DFT results

According to r²SCAN, an O atom (bonded to 2 In and 1 Zn; 3.83 Å from the defect) at interstitial H (charge -1; as a hydroxyl; nearest metals Zn at 2.4 Å, Zn at 2.4 Å, Ga at 2.7 Å, In at 3.0 Å and Zn at 3.4 Å) in low-density amorphous InGaZnO₄ (5.24 g/cm³) (remark: not checked against measurements; a learned potential made the glass; metals trap two of the electrons, and in HSE06 such forms are almost never as stable as charge +1; includes a lasting rearrangement of the glass; without the cell's charged background, about 0.2 eV higher per unit of positive charge; with the core hole its sign may differ) has an O 1s binding energy shift without final-state effects, relative to the O average in the defect-free film of -0.16 eV and an initial-state O 1s core-level binding energy shift relative to the same atom in the defect-free structure of 0.09 eV.

At the r²SCAN level, an O atom (bonded to 2 In, 1 Ga and 1 Zn; to 1 In, 1 Ga and 1 Zn without the defect; 3.11 Å from the defect) at interstitial H (charge -1; as a hydroxyl; nearest metals In at 2.7 Å, In at 2.8 Å, In at 2.9 Å, Ga at 2.9 Å and Ga at 2.9 Å) in a-InGaZnO (In:Ga:Zn = 2:1:1) (remark: not checked against measurements; a learned potential made the glass; metals trap two of the electrons, and in HSE06 such forms are almost never as stable as charge +1; includes a lasting rearrangement of the glass; without the cell's charged background, about 0.2 eV higher per unit of positive charge; with the core hole its sign may differ) shows an O 1s binding energy shift without final-state effects, relative to the O average in the defect-free film of 0.20 eV and an initial-state O 1s core-level binding energy shift relative to the same atom in the defect-free structure of -0.15 eV.

At the r²SCAN level, an O atom (bonded to 1 In, 2 Ga and 1 Zn; 2.99 Å from the defect) at interstitial H (charge -1; as a hydroxyl; nearest metals Zn at 2.3 Å, Zn at 2.5 Å, In at 2.6 Å, In at 2.6 Å and In at 2.9 Å) in a-InGaZnO (In:Ga:Zn = 3:1:2) (remark: not checked against measurements; a learned potential made the glass; it may ionize in a larger cell; metals trap two of the electrons, and in HSE06 such forms are almost never as stable as charge +1; without the cell's charged background, about 0.2 eV higher per unit of positive charge; with the core hole its sign may differ) shows an O 1s binding energy shift without final-state effects, relative to the O average in the defect-free film of -0.58 eV and an initial-state O 1s core-level binding energy shift relative to the same atom in the defect-free structure of -0.04 eV.

At the r²SCAN level, an O atom (bonded to 2 In and 2 Ga; to 2 In and 1 Ga without the defect; 2.65 Å from the defect) at interstitial H (charge -1; as H on metal; nearest metals In at 1.9 Å, In at 2.3 Å, In at 2.7 Å, In at 3.2 Å and Ga at 3.4 Å) in amorphous In-Ga-O with In:Ga = 1:1 (remark: not checked against measurements; a learned potential made the glass; usually not the lowest form at this charge; without the cell's charged background, about 0.2 eV higher per unit of positive charge; with the core hole its sign may differ) shows an O 1s binding energy shift without final-state effects, relative to the O average in the defect-free film of -0.10 eV and an initial-state O 1s core-level binding energy shift relative to the same atom in the defect-free structure of 0.08 eV.

According to r²SCAN, an O atom (bonded to 2 Ga and 1 Zn; 3.27 Å from the defect) at interstitial H (charge -1; as a hydroxyl; nearest metals Ga at 2.4 Å, In at 2.4 Å, Ga at 2.6 Å, Ga at 2.7 Å and Ga at 3.3 Å) in a-InGaZnO (In:Ga:Zn = 1:4:1) (remark: not checked against measurements; a learned potential made the glass; metals trap two of the electrons, and in HSE06 such forms are almost never as stable as charge +1; includes a lasting rearrangement of the glass; without the cell's charged background, about 0.2 eV higher per unit of positive charge; with the core hole its sign may differ) has an O 1s binding energy shift without final-state effects, relative to the O average in the defect-free film of -0.20 eV and an initial-state O 1s core-level binding energy shift relative to the same atom in the defect-free structure of -0.26 eV.

According to r²SCAN, an O atom (neighbours Zn at 1.92 Å (which has 4 O), Zn at 2.01 Å (3 O), Zn at 2.07 Å (4 O), Zn at 2.14 Å (4 O); 2.5 Å from the defect) at an O vacancy holding one H (charge +1; as H on metal; the missing O was bonded to 1 In and 3 Zn; nearest metals Zn at 1.8 Å, In at 2.1 Å, Zn at 2.3 Å, Zn at 2.5 Å and Zn at 3.6 Å) in a-InGaZnO (In:Ga:Zn = 1:1:2) (remark: not checked against measurements; a learned potential made the glass; without the cell's charged background, about 0.2 eV higher per unit of positive charge; with the core hole its sign may differ) has an O 1s binding energy shift without final-state effects, relative to the O average in the defect-free film of 0.71 eV and an initial-state O 1s core-level binding energy shift relative to the same atom in the defect-free structure of 0.71 eV.

At the r²SCAN level, an O atom (bonded to 1 In, 2 Ga and 1 Zn; 2.94 Å from the defect) at interstitial H (charge -1; as H on metal; nearest metals In at 1.9 Å, In at 1.9 Å, Zn at 3.5 Å, Zn at 3.5 Å and In at 3.6 Å) in a-InGaZnO (In:Ga:Zn = 4:2:3) (remark: not checked against measurements; a learned potential made the glass; usually not the lowest form at this charge; includes a lasting rearrangement of the glass; without the cell's charged background, about 0.2 eV higher per unit of positive charge; with the core hole its sign may differ) shows an O 1s binding energy shift without final-state effects, relative to the O average in the defect-free film of 0.13 eV and an initial-state O 1s core-level binding energy shift relative to the same atom in the defect-free structure of -0.02 eV.

According to r²SCAN, an O atom (bonded to 4 In; 3.63 Å from the defect) at interstitial H (charge -1; as a hydroxyl; nearest metals In at 2.7 Å, In at 2.9 Å, In at 2.9 Å, In at 3.0 Å and In at 3.2 Å) in In₂O₃ in the amorphous phase (remark: not checked against measurements; a learned potential made the glass; the structure isn't a minimum in HSE06; it may ionize in a larger cell; metals trap two of the electrons, and in HSE06 such forms are almost never as stable as charge +1; includes a lasting rearrangement of the glass; without the cell's charged background, about 0.2 eV higher per unit of positive charge; with the core hole its sign may differ) has an O 1s binding energy shift without final-state effects, relative to the O average in the defect-free film of -0.03 eV and an initial-state O 1s core-level binding energy shift relative to the same atom in the defect-free structure of -0.27 eV.

According to r²SCAN, an O atom (bonded to 3 Ga; 3.52 Å from the defect) at an O vacancy (charge +2; the missing O was bonded to 2 Ga; nearest metals Ga at 2.4 Å, Ga at 2.7 Å, Ga at 3.0 Å, Ga at 3.3 Å and Ga at 3.5 Å) in Ga₂O₃ in the amorphous phase (remark: not checked against measurements; a learned potential made the glass; without the cell's charged background, about 0.2 eV higher per unit of positive charge; with the core hole its sign may differ) has an O 1s binding energy shift without final-state effects, relative to the O average in the defect-free film of 0.54 eV and an initial-state O 1s core-level binding energy shift relative to the same atom in the defect-free structure of 0.05 eV.

According to r²SCAN, an O atom (bonded to 2 In and 1 Zn; 2.79 Å from the defect) at an O vacancy (charge 0; the missing O was bonded to 1 In, 1 Ga and 1 Zn; nearest metals Ga at 1.5 Å, Zn at 1.7 Å, In at 2.4 Å, Zn at 3.2 Å and In at 3.7 Å) in amorphous In-Ga-Zn oxide (In:Ga:Zn = 5:1:6) (remark: not checked against measurements; a learned potential made the glass; with the core hole its sign may differ) has an O 1s binding energy shift without final-state effects, relative to the O average in the defect-free film of -0.27 eV and an initial-state O 1s core-level binding energy shift relative to the same atom in the defect-free structure of -0.03 eV.